Computed values

PBEsol gives Rh2 Si2 Th1 [I4/mmm] a lowest zone-center optical phonon frequency (negative if imaginary) of 118.3 cm^-1.
Measurements on Ta2O5 (phase not stated) find an electronic permittivity of 4.84 (refractive index squared) and a refractive index of 2.24 (single crystal, at 514.5 nm). PBEsol gives Ta2O5 [I4/mmm] a lowest zone-center optical phonon frequency (negative if imaginary) of -177.0 cm^-1, an average electronic part of the relative permittivity of 4.199 and a n_avg (long-wavelength limit, mean over directions) of 2.049.
PBE gives a nanosheet of Mo1 Se4 W1 (uniaxial ΔL/L_0 = +0.75% along the in-plane direction orthogonal to a shortest lattice vector) a lowest zone-center optical phonon frequency (negative if imaginary) of 98.95 cm^-1.
PBE predicts that L12 TiRh3 has a lowest zone-center optical phonon frequency (negative if imaginary) of 161.7 cm^-1.
PET-OMat-S (machine-learned potential) gives CrIr3 [Pm-3m] a lowest zone-center optical phonon frequency (negative if imaginary) of 112.7 cm^-1.
optB88-vdW predicts that hcp Al [P63/mmc] has a lowest zone-center optical phonon frequency (negative if imaginary) of 105.2 cm^-1.
MACE-MPA-0 (machine-learned potential) predicts that Pb3 Si3 Sn2 [P3m1] has a lowest zone-center optical phonon frequency (negative if imaginary) of 25.75 cm^-1.
PBE gives trirutile Li2TiF6 (-1.5% uniaxial strain parallel to [100]) a lowest zone-center optical phonon frequency (negative if imaginary) of 76.86 cm^-1, an average electronic part of the relative permittivity of 2.432 and a n_avg (long-wavelength limit, mean over directions) of 1.560.
PBE+D3(BJ) gives Ag1 Ba2 Sb1 [Fm-3m] (+0.5% equibiaxial strain in (110)) a lowest zone-center optical phonon frequency (negative if imaginary) of 59.09 cm^-1.
MACE-MPA-0+D3(BJ) (machine-learned potential) predicts that Al1 Ba2 O6 Ta1 [Fm-3m] has a lowest zone-center optical phonon frequency (negative if imaginary) of 137.0 cm^-1.
PBE+D3(BJ) gives S2 Ti1 [P-3m1] a lowest zone-center optical phonon frequency (negative if imaginary) of 165.8 cm^-1.
PBEsol predicts that O7 Si2 Sn1 Zn1 [C2] has a lowest zone-center optical phonon frequency (negative if imaginary) of 41.25 cm^-1.
PET-OMat-S (machine-learned potential) gives LiRhAl2 [Fm-3m] (+1% biaxial strain in the (001) plane) a lowest zone-center optical phonon frequency (negative if imaginary) of 194.6 cm^-1.
MACE-MPA-0 (machine-learned potential) predicts that Al1 Ga1 Se3 [R3c] has a lowest zone-center optical phonon frequency (negative if imaginary) of 58.75 cm^-1.
PBE predicts that Ir2 Mg1 O4 [Fd-3m] has a lowest zone-center optical phonon frequency (negative if imaginary) of 127.5 cm^-1.
PET-OMat-S (machine-learned potential) gives Zr3Si3N8 [Pm] a lowest zone-center optical phonon frequency (negative if imaginary) of 71.60 cm^-1.